Calculated properties

- F-doped asymmetric Σ75 (3 -4 0)/(2 -11 10) grain boundary (52.2°) in CsCl-type NiAl, lowest arrangement found, 3.25 solute atoms per nm²: GGA-PBEsol (remark: not checked against measurements; the solute changed the boundary's structure; a lower structure may exist) mean E$_{seg}$ per solute atom (vs. most stable site in bulk NiAl, negative = bound) -3.32 eV